According to SevenNet-l3i5 (machine-learned potential), tetragonal ordered Ge0.5Si2.5N4 in I-4 has a volume per atom of 10.0 Å³ per atom.

At the MACE-MPA-0 (machine-learned potential) level, hexagonal PdCo3 in P-6m2 shows a ΔH_f of 0.08 eV per atom.

According to LDA, hexagonal TaWSe4 in P-6m2 (under uniaxial strain of -2% in the [11-20] direction) has a density of states within about 0.2 eV of the Fermi energy of 0.441 states/eV per atom.

According to rSCAN, monoclinic ordered Sn0.25Ge0.5Si0.25O2 in C2 (remark: doubtful: it includes the strain energy of another functional's geometry) has a ΔH_f of -1.96 eV per atom.

At the GGA-PBEsol level, monoclinic InGa2Sb3 in Cm (Cm ordered phase, 50% dissimilar pairs) shows a ΔH_f of -0.09 eV per atom.

In the lab, Pd (phase not stated) shows a band gap of 0 eV (a metal, no gap). At the r2SCAN+rVV10 level, hcp Pd in P63/mmc shows a calculated electronic band gap of 0.00 eV.

According to GGA-PBEsol, tetragonal Pt5InSi in P4/mmm has a density of states within about 0.2 eV of the Fermi energy of 0.439 states/eV per atom.

At the LDA level, tetragonal Sr2SnTiO6 in P4/mmm shows a volume per atom of 12.4 Å³ per atom.

At the r²SCAN level, In2AsSb in P-4m2 shows a lowest optical phonon frequency at Γ (imaginary shown as negative) of 45.16 cm-1.

At the rSCAN level, hexagonal silicon carbide in P-6m2 (remark: doubtful: it includes the strain energy of another functional's geometry) shows an E − E(P63mc, form 1) of 1450 meV/atom.

At the GGA-PBE level, rhombohedral rhodium(III) sulfide in R-3c (at p = 3 GPa) shows a volume strain ε_V of -1.993 %.

According to TPSS, rhombohedral TiTaNb2Co8 in R3m has a density of states within about 0.4 eV of the Fermi energy of 1.427 states/eV per atom.

According to MACE-MPA-0 (machine-learned potential), tetragonal Sr2TiNbO6 in I4/m (under uniaxial strain of +2% in the [100] direction) has a volume per atom of 13.0 Å³ per atom.

At the r²SCAN level, In6As5Sb in Pm shows a ΔH_f of -0.35 eV per atom.

At the rigid-ion Morse (force field) level, B3 zinc oxide (remark: doubtful: it includes the strain energy of another functional's geometry) shows a total energy per atom referenced to the wurtzite (B4) structure of 18.54 meV/atom.

At the GGA-PBEsol level, Ta3CN2 in Imm2 (+3% biaxial strain in the (001) plane, other dimensions held) shows a density of states within about 0.4 eV of the Fermi energy of 0.235 states/eV per atom, an energy relative to the unstrained structure of 45.14 meV/atom and a ⟨σ_∥⟩ (tension positive) of 19.71 GPa.